{"formula": "Rh8Zn6Te", "sg": "P4/mmm, no. 123", "xc": "HSE", "theoretical band gap [eV]": 0.00}
{"formula": "MnIr2Al4", "sg": "R-3m, no. 166", "xc": "HSE", "theoretical band gap [eV]": 0.00}
{"formula": "Ba2CaLaFe4O10", "sg": "Pmmm, no. 47", "xc": "r2SCAN+U", "theoretical band gap [eV]": 0.45}
{"formula": "LiMgAl3P4", "sg": "Pmn21, no. 31", "xc": "HSE", "theoretical band gap [eV]": 2.58}